Calculated properties

HISS run on Si dangling bond with two Ge back bonds and one Si back bond near the interface between a HfO2/SiO2 stack and Si0.75Ge0.25(001) strained to the Si lattice constant, 0.6 Å into the Si0.75Ge0.25 from interface 4, the lower (001) face of Si0.75Ge0.25 against SiO2, total charge +1, reaction: Si-H + H on an anion → bare Si + H2 (remark: one path at one site in one model; an end point may not be fully relaxed; the path dips below its end; the same calculation in HSE06 missed its lab check) finished: reverse barrier = 0.51 eV, reaction energy (final less initial state) = 0.06 eV
transition-state theory on optB88-vdW//r2SCAN+rVV10 run on amorphous Si3N4 with 4.3 NH2 and 4.3 NH per nm², reaction N-H* + Ru(tmm)(CO)3 → N-Ru(CO)3(tmm·H)* (Ru(tmm)(CO)3 = tricarbonyl(trimethylenemethane)ruthenium) at a full inhibitor layer of acetylacetone (enol) (bound by Hacac + NH2* → C5H7O2* + NH3; 3.4 per nm²), 1.16 nm² cell, gas at 10 Pa (remark: not checked against measurements; from a constrained structure, not a true saddle; its edge-sharing tetrahedra may be unusually reactive; one patch of a glass that a learned potential made; the final products' energy is unknown; the slab has a lower form; with estimated vibrations) finished: log10 of the net rate per site in s⁻¹, ignoring competing reactions (150 °C) = -41.1, log10 of the net rate per site in s⁻¹, ignoring competing reactions (250 °C) = -33.4, log10 of the net rate per site in s⁻¹, ignoring competing reactions (350 °C) = -28.1
DFT-r2SCAN run on H_i in a-In-Ga-Zn-O (In:Ga:Zn = 3:1:2) (remark: a learned potential made the glass; not checked against measurements; the RPA puts such levels lower in energy) finished: standard deviation over sites of the transition level (+1/-1, counting only the hydride at -1) = 0.22 eV
LAK on r2SCAN geometries run on a-InGaZnO4 cooled at a rate of 3 × 10¹² K/s, O atom (bonded to 1 In, 1 Ga and 2 Zn; 3.90 Å from the defect) at an O vacancy holding one H (charge -1; as H on metal; the missing O was bonded to 3 Ga; nearest metals Ga at 1.9 Å, Ga at 2.4 Å, Ga at 2.5 Å, Ga at 2.7 Å and Zn at 3.4 Å) (remark: such values missed their lab check; a learned potential made the glass; it may ionize in a larger cell; metals trap two of the electrons, and in HSE06 such forms are almost never as stable as charge +1) finished: quadrupole coupling C_Q of ¹⁷O = -2.42 MHz
one-shot HSE06 on r2SCAN+rVV10 orbitals and geometries run on free-standing wurtzite (P6_3mc) ZnO(0001) slab with 4 cation layers, bare, faces named by its polarization as cut (remark: not checked against measurements; the film left that phase as it relaxed, and what it became depends on the search) finished: excess energy per surface area (mean of both faces, relative to the crystal) = 1.163 J/m², energy relative to the bulk wurtzite (P63mc) phase = 328.2 meV per cation
r2SCAN-D4//ωB97X-D3(BJ) run on gaseous PtI2, name: platinum diiodide (remark: not checked against measurements; includes a large, rough spin-orbit shift) finished: vertical ionization energy = 9.12 eV
optB88-vdW//rev-vdW-DF2 run on reaction Ir(cod)(Cp)* + O* → Ir(cod)* + cyclo[CH(O)CHCHCHCH]* on Ir(211), cod: 1,5-cyclooctadiene (remark: this method puts whole depositions too far uphill) finished: reaction energy (each species adsorbed separately) = -2.64 eV
ωB97X-D3(BJ) run on gaseous Al(nBu)Cl2⁻, doublet, anion of: butyldichloroaluminium finished: zero-point energy = 3.402 eV